crystal; symmetry; system; functional; result; experiment
TlBi2O4I; P4/mmm; -; an optimally tuned hybrid (PBE-based); "tuned share of exact exchange at short range 36.1 %; spread of the Wannier function that it's tuned on 2.81 Å²"; -
intermetallic BaAlSnBi; I4/mmm; -; r2SCAN; energy of formation -0.5 eV per atom; -
strontium nickel manganese oxide (Sr2NiMnO6); Fm-3m; -; r2SCAN; net moment 0.4 μB per atom; -
intermetallic CsK2Bi; F-43m; -; r²SCAN+rVV10; "density 3.99 g/cm³; energy above competing phases 96 meV/atom; cohesive energy 1.75 eV/atom"; -
intermetallic LiMg2Tl; Fm-3m; -; r2SCAN; "density 5.24 g/cm³; cohesive energy 1.92 eV/atom; states at Fermi level 0.23 per eV per atom"; -
calcium gallium phosphide (CaGa2P2); P6_3/mmc; -; HSE06; calculated least direct gap 1.58 eV; -
cesium niobium oxide (Cs3NbO4); Imm2; -; r²SCAN+rVV10; volume 25 Å³ per atom; -
scandium manganese silicide (ScMnSi); P-62m; -; r2SCAN; energy of formation -0.7 eV per atom; -
SrCdSbF; P4/nmm; -; r2SCAN; calculated band gap 1.1 eV; -
TiRh2Al2; P4/mmm; -; r2SCAN; energy of formation -0.9 eV per atom; -
scandium osmium oxide (ScOs2O6); P2_1/c; -; r2SCAN; energy of formation -1.9 eV per atom; -
cadmium tellurite (CdTeO3); Aem2; -; r²SCAN+rVV10; calculated least direct gap 3.32 eV; -
CaGa3N3; R3m; -; r2SCAN; net moment 0.0 μB per atom; -
Ca2PH; R-3m; -; HSE06; calculated least direct gap 2.12 eV; -
sodium antimony disulfide (NaSbS2); Pc; gap: HSE06, wavelength: 589, thickness: 500; r²SCAN with independent particles and HSE06's gap, at long wavelengths; "long-wave refractive index by independent particles 2.89; long-wave birefringence by independent particles 0.478"; -
CsCo2FeO6; I-42d; -; r²SCAN+U; energy of formation -1.2 eV per atom; -
HfTaO3(BO3); R3; -; PBE; volume 12 Å³ per atom; -
TlNi2SbTe2; P6_3/mmc; spin-restricted; r2SCAN; "shear modulus 15 GPa; Young's modulus 40 GPa"; -
sodium lanthanum tin germanide (Na3La3Sn2Ge); Pmc2_1; -; r2SCAN; net moment 0.0 μB per atom; -
gadolinium bismuth sulfide (GdBiS3); R3c; -; r²SCAN+rVV10; "shear modulus 20 GPa; Young's modulus 54 GPa"; -
barium orthotellurate (Ba3TeO6); Fm-3m; -; HSE06; calculated band gap 5.3 eV; -
cubic barium fluoride; Fm-3m; -; r2SCAN; "density 4.90 g/cm³; cohesive energy 5.45 eV/atom"; density = 4.89 g/cm³ (printed as specific gravity), cohesive energy = 366.7 kcal/mol
manganese tribromide (MnBr3); R-3c; -; r²SCAN+rVV10; calculated band gap 0.0 eV; -
Ta3SiN; Cmcm; -; r2SCAN; "density 14.00 g/cm³; energy above competing phases 84 meV/atom; cohesive energy 7.51 eV/atom; states at Fermi level 0.33 per eV per atom"; -
intermetallic OsIn3; P4_2/mnm; -; PBE; volume 23 Å³ per atom; -
double perovskite Sr2LuBiO6; -; -; HSE06; calculated least direct gap 3.90 eV; -
rubidium auride (RbAu); Cmcm; -; r2SCAN; energy of formation -0.3 eV per atom; -
thallium lutetium yttrium oxide (Tl2LuYO4); P3m1; -; HSE06+D3; volume 16 Å³ per atom; -
Rb2TiSb2S6; P-1; -; DD-r²SCANH with spin-orbit coupling; calculated band gap 1.4 eV; -
mercury palladium sulfide (HgPdS2); C2/m; -; r2SCAN; electronic permittivity by r2SCAN 10.40; -
LiCu2O2; Cmmm; -; r2SCAN; volume 10 Å³ per atom; -
copper zinc silicon sulfide (Cu2ZnSiS4); Pmn2_1; -; an optimally tuned hybrid (PBE-based); "tuned share of exact exchange at short range 25.6 %; spread of the Wannier function that it's tuned on 3.67 Å²"; -